Computed values

With RPBE, we obtain for one adsorbed Zr atom on an Pt(111) substrate (remark: the same calculation in r2SCAN+rVV10 missed its lab check on metal adatoms) an energy of adsorption from the free atom (negative for stable adsorption) of -7.438 eV.
Calculations on Zr on Al's site in Ga3AlP4 (P-43m) (an ordered alloy) with r2SCAN with HSE06 band edges (remark: less sure for a partly filled d or f shell; this method missed its lab check) yield a charge-state transition level (+1/0) referenced to the VBM of 1.46 eV, a charge-state transition level (+1/0) under the CBM of 0.83 eV, a charge-state transition level (0/-1) referenced to the VBM of 2.04 eV and a charge-state transition level (0/-1) under the CBM of 0.25 eV.
Calculations on a free-standing (100) slab of antipolar orthorhombic (Pbca) HfO$_{2}$ with 6 cation layers (Miller indices refer to a 10.0 × 5.2 × 5.0 Å cell, 1 O per 26 Å² cell on each surface replaced by 2 Cl each) with PBEsol on r2SCAN+rVV10 geometries (remark: not checked against measurements; the bare film is only metastable) yield a reaction energy relative to the bare film per O replaced by 2 Cl, consuming HCl and releasing H$_{2}$O (negative if favorable) of -1.348 eV.
With HSE06 on r2SCAN geometries, we obtain for a Ga atom (bonded to 4 O at 1.81 to 1.94 Å) in amorphous InGaO_x (In/Ga = 1/5) (defect-free quenched configuration #7) (remark: such values missed their lab check; a learned potential made the glass) a ⁷¹Ga quadrupole coupling constant (C_Q) of 17.5 MHz.
With r2SCAN+rVV10, we obtain for the point defect Pd$_{Ga}$ in ordered Ga$_{0.5}$Al$_{0.5}$Sb (P$\bar{4}$m2) (ordered phase of the alloy) (remark: the spin is unsure; a lower state may be missing) a no. of unpaired electrons for defect charge 0 of 1 and an on-site magnetic moment of Pd in the 0 charge state, integrated over the PAW sphere of 0.24 μ_B.
Calculations on Y-substituted Al$_{0.67}$Sc$_{0.33}$N in the layered hexagonal phase, kept flat, with Y at 16.7% cation-site occupancy (epitaxially strained to the (0001) plane of the wurtzite phase at 0% biaxial strain, single Al$_{24}$Sc$_{16}$Y$_{8}$N$_{48}$ SQS) with LDA (remark: not checked against measurements) yield an energy difference from the wurtzite film, E − E$_{film}$(wurtzite) of 123.9 meV per formula unit.
Calculations on aqueous [Sb(C6H4O7)(H2O)2]⁻ (roughly square pyramidal, singlet, ligand bound by 1 alcohol O and 2 carboxyl O; ligand, in any protonation state: citrate) with B3LYP-D4/C-PCM with no outer waters yield an O–H bond length for the most positively charged H of 0.972 Å, a zero-point energy (ZPE) of 405.2 kJ/mol and a coordination number of antimony of 5.
With RPBE on rescaled PBEsol geometries, we obtain for the step edge parallel to [1$\bar{1}$0] between (110) terraces of Cu (Fm$\bar{3}$m) (vicinal model: unreconstructed (9 9 $\bar{1}$), single-height steps, terrace width = 16.1 Å) (remark: the same calculation in r2SCAN+rVV10 missed its lab check; not converged with the slab's thickness or the k-mesh) a step energy per repeat unit along the edge of -5 meV and a formation energy per unit length of step edge of -2.0 meV/Å.
With PBEsol on rescaled r2SCAN geometries, we obtain for a free-standing 4.91 nm thick (110) film of Mo (Im-3m) (22 atomic layers, 300 K, current along [1-1-1]) (remark: not checked against measurements) a ballistic conductance per width G/W at -0.2 eV relative to the Fermi level of 76.6 G₀/nm, a ballistic conductance per width G/W at -0.1 eV relative to the Fermi level of 78.0 G₀/nm, a ballistic conductance per width G/W at +0.1 eV relative to the Fermi level of 85.5 G₀/nm and a ballistic conductance per width G/W at +0.2 eV relative to the Fermi level of 93.6 G₀/nm.
With HSE06 at r2SCAN's lattice, we obtain for vanadium at the Si position complexed with P at the Si position in 4H-SiC (P6$_{3}$mc) (polytype 4H, defect charge +1, local symmetry C1) a ⟨d(P–C)⟩ over 4 C neighbors of the defect P of 1.812 Å.
With harmonic transition-state theory on RPBE//rev-vdW-DF2, we obtain for *CH$_{3}$NH$_{2}$ → *CH$_{3}$ + *NH$_{2}$ on the Al-terminated (100) facet of NiAl a log10 of the forward rate constant in s⁻¹ at 200 °C of -5.3, a log10 of the forward rate constant in s⁻¹ at 300 °C of -2.1, a log10 of the forward rate constant in s⁻¹ at 400 °C of 0.3, a 300 °C reverse rate constant per site at unit coverages, log10(k/s⁻¹) of -16.9 and a log10 of the reactive sticking coefficient at 300 °C of -11.3.
Calculations on the band of the symmetric C-H stretch of CH3 bonded to Si (3 modes per cell) at the reacting site before the step O-SiMe3* + SiCl4 → O-SiCl3* + SiMe3Cl (earlier: SiMe3(NMe2) binds at O-H and loses NMe2 as HNMe2) on low-cristobalite SiO$_{2}$(101) (single-silanol coverage: 4.9 nm⁻²) (1.6 nm² surface cell) with PBEsol (remark: not checked against measurements) yield an IR intensity per cell with the field normal to the surface of 1.6 km/mol.